Calculated properties

Within r2SCAN+rVV10, P63/mmc Zr(0001) on Pnma LaCrO3(110) (remark: this method failed a lab check: work of separation) is found to have a W_sep of 2.72 J/m2.
rhombohedral Bi2GeTe4(0001) on a rhombohedral AgScO2(01-12) substrate was studied in r2SCAN+rVV10, where its W_sep equals 0.370 J/m2, its shortest nearest-neighbour distance across the interface equals 2.97 Å and its interface dipole equals 0.0771 eV.
cubic PbSe(100) on a cubic BAs(110) substrate, fit 2 was studied in r2SCAN+rVV10, where its W_sep equals 0.458 J/m2, its shortest nearest-neighbour distance across the interface equals 2.10 Å and its interface dipole equals -0.756 eV.
Within r2SCAN+rVV10, P42/nmc HfO2(001) on R-3c AlF3(01-12) is found to have a W_sep of 1.56 J/m2, a shortest nearest-neighbour distance across the interface of 1.85 Å and an interface dipole of -1.47 eV.
Within r2SCAN+rVV10, zinc-blende AlSb(110) on a rock-salt LiI(100) substrate is found to have a W_sep of 0.320 J/m2, a shortest nearest-neighbour distance across the interface of 2.72 Å and an interface dipole of 1.51 eV.
R-3m Bi4Te3(10-11) on Fm-3m CaS(100) was studied in r2SCAN+rVV10, where its W_sep equals 0.335 J/m2, its shortest nearest-neighbour distance across the interface equals 3.10 Å and its interface dipole equals 1.07 eV.
Within r2SCAN+rVV10, cubic RuSi(110) on a cubic ZnSe(110) substrate is found to have a W_sep of 1.27 J/m2, a shortest nearest-neighbour distance across the interface of 2.27 Å and an interface dipole of 0.130 eV.
cubic GaP(100) on a tetragonal LaCuOSe(101) substrate was studied in r2SCAN+rVV10, where its W_sep equals 0.665 J/m2, its shortest nearest-neighbour distance across the interface equals 1.93 Å and its interface dipole equals 0.696 eV.
cubic Co2MnSi(110) on a tetragonal MnO2(110) substrate was studied in r2SCAN+rVV10 (remark: this method failed a lab check: work of separation), where its W_sep equals 2.96 J/m2.
two-layer LiAuI4 was studied in r2SCAN+rVV10, where its work of separation W_sep equals 0.256 J/m2, its in-plane interlayer spring constant per unit area (k∥) equals 17.0 GPa/nm and its gap between the layers' outermost nuclei equals 2.86 Å.
Within r2SCAN+rVV10, Fddd TiSi2(010) on R-3 BiI3(0001) (remark: this method failed a lab check: work of separation) is found to have a W_sep of 0.490 J/m2.
Within r2SCAN+rVV10, monoclinic LuTaO4(010) on a chalcopyrite CaGeN2(110) substrate is found to have a W_sep of 1.53 J/m2, a shortest nearest-neighbour distance across the interface of 2.07 Å and an interface dipole of 0.754 eV.
Fm-3m VH2(111) on I-42m Cu2HgSiTe4(001) was studied in r2SCAN+rVV10 (remark: this method failed a lab check: work of separation), where its W_sep equals 0.559 J/m2.
trigonal NiTe2(0001) on a bcc W(110) substrate, fit 3 was studied in r2SCAN+rVV10, where its W_sep equals 2.40 J/m2, its shortest nearest-neighbour distance across the interface equals 2.67 Å and its Φ(NiTe2) − Φ(W) equals -0.399 eV.
anti-ThCr2Si2-type La2BiO2(101) on a fcc Ag(100) substrate, fit 2 was studied in r2SCAN+rVV10, where its W_sep equals 1.09 J/m2, its shortest nearest-neighbour distance across the interface equals 2.70 Å and its Φ(La2BiO2) − Φ(Ag) equals -0.825 eV.
Within r2SCAN+rVV10, fcc Cu(100) on an orthorhombic CaZrO3(010) substrate (remark: this method failed a lab check: work of separation) is found to have a W_sep of 1.37 J/m2.
trigonal Ta2C(01-11) on a fcc Cu(100) substrate, fit 3 was studied in r2SCAN+rVV10, where its W_sep equals 3.38 J/m2, its shortest nearest-neighbour distance across the interface equals 2.02 Å and its Φ(Ta2C) − Φ(Cu) equals -0.0719 eV.
δ-MoN-type MoN(0001) with an Os(0001) overlayer was studied in r2SCAN+rVV10, where its W_sep equals 3.71 J/m2, its effective work of adhesion min(W_sep, 2γ_metal) equals 3.71 J/m2, its Young contact angle θY equals 89.0 degrees and its vertical distance across the interface equals 1.30 Å.
pyroxene-type BiGaO3(001) on a tetragonal InGaP2(112) [zincblende (110)] substrate was studied in r2SCAN+rVV10, where its W_sep equals 1.05 J/m2, its shortest nearest-neighbour distance across the interface equals 1.92 Å and its interface dipole equals -0.460 eV.
Within r2SCAN+rVV10, tetragonal Ba3SiO5(001) on a tetragonal ZrO2(001) substrate is found to have a W_sep of 1.46 J/m2, a shortest nearest-neighbour distance across the interface of 1.90 Å and an interface dipole of -3.65 eV.
Within r2SCAN+rVV10, I41/a SrZnF4(001) on Pm-3m SrMnO3(100) is found to have a W_sep of 1.73 J/m2, a shortest nearest-neighbour distance across the interface of 1.86 Å and an interface dipole of 1.21 eV.
cubic Ge(110) on a cubic AlAs(110) substrate was studied in r2SCAN+rVV10, where its W_sep equals 2.11 J/m2, its shortest nearest-neighbour distance across the interface equals 2.47 Å and its interface dipole equals 0.286 eV.
Within r2SCAN+rVV10, orthorhombic Pb2OClF(010) on a trigonal CaZn2As2(10-11) substrate is found to have a W_sep of 0.353 J/m2, a shortest nearest-neighbour distance across the interface of 2.51 Å and an interface dipole of -0.163 eV.
Fm-3m Pt(111) on P63/mmc Na3As(0001) was studied in r2SCAN+rVV10 (remark: this method failed a lab check: work of separation), where its W_sep equals 1.58 J/m2.